At the transition-state theory on HSE06-D3(BJ)//r2SCAN+rVV10 level, (tert-butyl)phosphine adsorbed on amorphous SiO2 after drying, with exposed, strained Si and a free OH coverage of 1.4 per nm² (cell footprint 1.45 nm²) (remark: not checked against measurements; one patch of a glass that a learned potential made; the slab has a lower form) shows an Arrhenius activation energy of molecular desorption at 250 °C of 1.23 eV, a log10(k_des/s⁻¹) for molecular desorption at 150 °C of 2.7, a log10(k_des/s⁻¹) for molecular desorption at 250 °C of 5.5, a log10(k_des/s⁻¹) for molecular desorption at 350 °C of 7.4 and a log10(k_des/s⁻¹) for molecular desorption at 450 °C of 8.8.
According to transition-state theory on r2SCAN+rVV10, bis(ethylcyclopentadienyl)ruthenium adsorbed on bare amorphous Al2O3 (1.11 nm² cell) (remark: includes a rearrangement of the surface; one patch of a glass that a learned potential made) has an Arrhenius activation energy of molecular desorption at 250 °C of 1.50 eV, a lg(A/s⁻¹) for desorption of the undissociated molecule, T = 250 °C of 18.4, a log10(k_des/s⁻¹) for molecular desorption at 150 °C of 0.5, a log10(k_des/s⁻¹) for molecular desorption at 250 °C of 4.0, a log10(k_des/s⁻¹) for molecular desorption at 350 °C of 6.3 and a log10(k_des/s⁻¹) for molecular desorption at 450 °C of 7.9.
According to transition-state theory on HSE06-D3(BJ)//r2SCAN+rVV10, Mo(C6H6)2 adsorbed on β-phase Si3N4(0001) covered by 6.0 OH and 6.0 NH per nm² (cell footprint 1.50 nm²) (remark: not checked against measurements; a structure isn't fully relaxed; the slab has a lower form) has an Arrhenius activation energy of molecular desorption at 250 °C of 0.63 eV, a log10(k_des/s⁻¹) for molecular desorption at 150 °C of 9.1, a log10(k_des/s⁻¹) for molecular desorption at 250 °C of 10.6, a log10(k_des/s⁻¹) for molecular desorption at 350 °C of 11.5 and a log10(k_des/s⁻¹) for molecular desorption at 450 °C of 12.2.
At the transition-state theory on rev-vdW-DF2//r2SCAN+rVV10 level, MoF6 adsorbed on a full inhibitor layer of acetic acid (bound by AcOH → C2H3O2* + ½ H2; 5.6 per nm²), less one molecule per cell, on clean (100)-oriented TiN surface (cell footprint 1.78 nm²) (remark: not checked against measurements; with estimated vibrations) shows an Arrhenius activation energy of molecular desorption at 400 °C of 2.97 eV, a log10(k_des/s⁻¹) for molecular desorption at 250 °C of -10.9, a log10(k_des/s⁻¹) for molecular desorption at 400 °C of -4.5 and a log10(k_des/s⁻¹) for molecular desorption at 550 °C of -0.4.
At the transition-state theory on r2SCAN+rVV10 level, tetrakis(tert-butoxo)hafnium adsorbed on a full inhibitor layer of butanal (bound by butanal → C4H7O* + ½ H2; 3.8 per nm²) on Ru(0001) (clean surface) (cell footprint 1.57 nm²) (remark: not checked against measurements; with estimated vibrations) shows an Arrhenius activation energy of molecular desorption at 250 °C of 0.99 eV, a lg(A/s⁻¹) for desorption of the undissociated molecule, T = 250 °C of 20.8, a log10(k_des/s⁻¹) for molecular desorption at 150 °C of 9.0, a log10(k_des/s⁻¹) for molecular desorption at 250 °C of 11.3 and a log10(k_des/s⁻¹) for molecular desorption at 350 °C of 12.8.
According to transition-state theory on optB88-vdW//r2SCAN+rVV10, MoCl5 adsorbed on a full inhibitor layer of diethyl sulfide (bound by Et2S → C2H5S* + C2H5*; 2.6 per nm²), less one molecule per cell, on Mo(110) (clean surface) (cell footprint 1.54 nm²) (remark: not checked against measurements; the reference layer relaxed to a lower form; with estimated vibrations) has an Arrhenius activation energy of molecular desorption at 400 °C of 6.03 eV, a log10(k_des/s⁻¹) for molecular desorption at 250 °C of -40.1, a log10(k_des/s⁻¹) for molecular desorption at 400 °C of -27.1 and a log10(k_des/s⁻¹) for molecular desorption at 550 °C of -18.9.
According to transition-state theory on rev-vdW-DF2//r2SCAN+rVV10, HfCl4 adsorbed on a full inhibitor layer of HCOOH (bound by HCOOH → CHO2* + ½ H2; 7.4 per nm²), less one molecule per cell, on bare W(110) (1.48 nm² cell) (remark: not checked against measurements; with estimated vibrations) has an Arrhenius activation energy of molecular desorption at 250 °C of 1.49 eV, a log10(k_des/s⁻¹) for molecular desorption at 150 °C of 0.6, a log10(k_des/s⁻¹) for molecular desorption at 250 °C of 4.0 and a log10(k_des/s⁻¹) for molecular desorption at 350 °C of 6.3.
At the transition-state theory on rev-vdW-DF2//r2SCAN+rVV10 level, tricarbonyl(trimethylenemethane)ruthenium adsorbed on a full inhibitor layer of ethanol (bound by EtOH + OH* → C2H5O* + H2O; 4.1 per nm²) on amorphous TiO2 with 4.1 OH/nm² (cell footprint 1.46 nm²) (remark: not checked against measurements; one patch of a glass that a learned potential made; with estimated vibrations) shows an Arrhenius activation energy of molecular desorption at 250 °C of 0.49 eV, a log10(k_des/s⁻¹) for molecular desorption at 150 °C of 11.7 and a log10(k_des/s⁻¹) for molecular desorption at 250 °C of 12.9.
According to transition-state theory on r2SCAN+rVV10, HfCl4 adsorbed on (-111) facet of monoclinic HfO2 bearing 2.3 terminal and 6.9 bridging chlorine atoms per square nanometer (cell footprint 1.31 nm²) (remark: not checked against measurements; includes the strain of a crowded layer) has an Arrhenius activation energy of molecular desorption at 250 °C of 0.43 eV, a lg(A/s⁻¹) for desorption of the undissociated molecule, T = 250 °C of 16.3, a log10(k_des/s⁻¹) for molecular desorption at 150 °C of 11.1, a log10(k_des/s⁻¹) for molecular desorption at 250 °C of 12.1 and a log10(k_des/s⁻¹) for molecular desorption at 350 °C of 12.8.
According to transition-state theory on optB88-vdW//r2SCAN+rVV10, MoO2Cl2 adsorbed on a full inhibitor layer of butanethiol (bound by BuSH + OH* → C4H9S* + H2O; 5.2 per nm²), less one molecule per cell, on amorphous InGaZnO4 with 6.9 OH per nm² (1.16 nm² cell) (remark: not checked against measurements; one patch of a glass that a learned potential made; the slab has a lower form; with estimated vibrations) has an Arrhenius activation energy of molecular desorption at 400 °C of 0.51 eV, a log10(k_des/s⁻¹) for molecular desorption at 250 °C of 12.0 and a log10(k_des/s⁻¹) for molecular desorption at 400 °C of 13.1.